First-principles data

[PET-OMAD-S (machine-learned potential)] α-PbO2-type GeO2 [Pbcn], Pd substituting for Ge, 1 in 8: substitution energy = 4.22 eV
[hybrid DFT (HSE06)] Mn2CoSb [F-43m], (110) surface, 8.3 Å film: magnetization M = 2.41 μB/atom
[PBE0-1/3] monoclinic CsCaMnCl6 [C2], O_Cl (site 1 of 3), 1 in 18 (remark: doubtful): calculated largest Eg near the Fermi energy = 3.312 eV
[r2SCAN+SOC] tetragonal HfAuAg [P4/mmm]: density of states within about 0.2 eV of the Fermi energy = 0.458 states/eV per atom
[GAM] monoclinic NiAuSn4 [P21/c], (001) slab, 13.2 Å film (remark: doubtful: it includes the strain energy of another functional's geometry): surface energy = -0.10 J m-2
[DFT (PBEsol)] orthorhombic Cr3FeCo4 [Fmm2]: mean bond length at the Fe site for 12-fold coordination = 2.439 Å
[DFT (r2SCAN)] BaSnZnSb2 [Cmc21]: density of states within about 0.4 eV of the Fermi energy = 0.121 states/eV per atom
[PBEsol+DMFT] Ca2VO3 [Immm]: maximum dynamically screened moment of a d shell in the paramagnetic state = 2.926 Bohr magnetons, largest instantaneous d-shell magnetic moment = 2.998 Bohr magnetons
[hybrid DFT (HSE06)] MnCr2TeO8 [Cmmm], (010) surface, 9.6 Å film (remark: not the ground state; doubtful: it includes the strain energy of another functional's geometry): surface energy = 0.79 J m-2
[r2SCAN+D3(BJ)-ATM] monoclinic Ag5Te2Se [C2/c], (110) slab, 8.7 Å film: valence band maximum below the vacuum level = 5.36 eV
[HSE03] tetragonal TaRuPt2 [P4/mmm], neutral O_i, 32-atom cell: density of states within about 0.4 eV of the Fermi energy = 0.504 states/eV per atom
[PET-OMAD-S+D3(BJ) (machine-learned potential)] rhombohedral ScAgTe2 [R3m], (11-20) slab, 8.4 Å film: surface energy = 0.71 J m-2
[DFT (r2SCAN)] Au3Sb2 [P21/c], Ag substituting for Au (6-fold site), 1 in 18: density of states within about 0.4 eV of the Fermi energy = 0.367 states/eV per atom
[PET-MAD-S 1.6 (machine-learned potential)] tetragonal MgIn2Po4 [I-42m] (remark: without LO-TO splitting): ω_max(Γ) = 236 cm^-1
[optB88-vdW] tetragonal ordered Ta0.8Nb0.2Mo [P4/mmm], (110) slab, 9.0 Å film (remark: doubtful): density of states within about 0.2 eV of the Fermi energy = 0.810 states/eV per atom
[r2SCAN+SOC] tetragonal Pt5CdP [P4/mmm], neutral Cd_P, 28-atom cell, from the pure elements (remark: doubtful: it includes the strain energy of another functional's geometry): formation energy E_f = 3.38 eV
[DFT (r2SCAN)] rhombohedral platinum monoboride [R-3m], Pd_Pt, 1 in 14: density of states within about 0.4 eV of the Fermi energy = 0.207 states/eV per atom
[r2SCAN+SOC] rhombohedral Zr2GaC [R3m], (11-20) slab, 8.2 Å film: workfunction = 2.75 eV
[hybrid DFT (HSE06)] tetragonal BaIr2GaSn [P4/nmm], (100) slab, 4.4 Å film (remark: doubtful): density of states within about 0.2 eV of the Fermi energy = 0.321 states/eV per atom
[rev-vdW-DF2] monoclinic Mg2HgSe3 [Cc], (010) slab, 12.7 Å film: electron affinity = 4.57 eV
[hybrid DFT (HSE06)] monoclinic double perovskite Sr2ScNbO6, (010) slab, 8.5 Å film: valence band maximum below the vacuum level = 6.80 eV
[DFT-LDA] monoclinic ScAl2B3N6 [Cm], Sn_Al (site 2 of 2), 1 in 6 (remark: doubtful: it includes the strain energy of another functional's geometry): substitution energy = 6.19 eV
[DFT (PBEsol)] cubic CoSeS [P213]: E_f = -0.43 eV/atom
[vdW-DF2] alpha-arsenic tritelluride, Fe_Te (site 3 of 3), 1 in 18 (remark: doubtful: it includes the strain energy of another functional's geometry): substitution energy = 1.70 eV